Calculated properties

Sr<sub>2</sub>AgAuO<sub>4</sub> (space group C2/m, #12), Ag<sub>Sr</sub><sup>0</sup>, cell size N<sub>atoms</sub> = 24; HSE06; calculated largest eigenvalue gap in the neighborhood of the Fermi level: 2.018 eV; calculated electronic gap between occupied and empty levels: 0.000 eV; maximum spin magnetic moment on a single atom: 0.221 μ_B
Pd<sub>7</sub>Cu<sub>3</sub> (space group C2/m, #12), V<sub>Pd</sub><sup>0</sup> (site 1 of 4), cell size N<sub>atoms</sub> = 30; r2SCAN+D3(BJ); DOS within ~0.4 eV of E<sub>F</sub>: 0.968 states/eV per atom
Ba<sub>3</sub>In<sub>2</sub>Ge<sub>2</sub> (space group Immm, #71); r2SCAN+SOC; DOS within ~0.2 eV of E<sub>F</sub>: 0.363 states/eV per atom
WC-type niobium mononitride (space group P-6m2, #187), Pt<sub>Nb</sub>, 1 in every 18 substituted; r2SCAN+SOC; DOS within ~0.4 eV of E<sub>F</sub>: 0.129 states/eV per atom
Mg<sub>2</sub>La (space group P6<sub>3</sub>/mmc, #194), La<sub>Mg</sub><sup>0</sup> (site 2 of 2), 36-site supercell, μ_La at the La-rich limit; MACE-MPA-0 (machine-learned potential); energy of formation: 0.35 eV
TaMo<sub>2</sub>B<sub>2</sub> (space group P4/mbm, #127); PBEsol; ΔH<sub>f</sub>: -0.51 eV/atom
TiMoNi<sub>2</sub>Al<sub>4</sub> (space group Pmm2, #25), Ni<sub>Al</sub><sup>0</sup> (next to 6 Al, 4 Mo and 2 Ni), cell size N<sub>atoms</sub> = 32; HISS; DOS within ~0.4 eV of E<sub>F</sub>: 0.307 states/eV per atom; near-E<sub>F</sub> spin polarization: 7.95 %; net μ<sub>spin</sub> per cell: 5.023 μ_B; maximum spin magnetic moment on a single atom: 0.549 μ_B
YGa<sub>3</sub> (space group R-3m, #166); r2SCAN; mean atomic volume: 19.1 Å³ per atom
full-Heusler MnCo<sub>2</sub>Sn, vanadium-on-Co substitution, 1 in every 16 substituted; r2SCAN (remark: doubtful); cell parameter a: 5.978 Å; ⟨d<sub>NN</sub>⟩ (dopant site, 8-fold coordination): 2.638 Å; relative change in volume per atom: 1.394 %
Zr<sub>6</sub>FeBi<sub>2</sub> (space group P31m, #157), Sn<sub>Bi</sub>, 1 in every 6 substituted; r2SCAN (remark: doubtful: a reported test of magnetic order or of stability may not show what is said of it); energy of substitution: -0.26 eV
MgYAu<sub>4</sub>Zn<sub>2</sub>, (11-20)-cut slab, about 9 Å thick, with silver in place of the outermost gold; HSE06; calculated E<sub>gap</sub>: 0.00 eV
Ge2PtRuZr2 (space group Pmc21, #26); PET-OMat-S (machine-learned potential); ΔH<sub>f</sub>: -0.86 eV/atom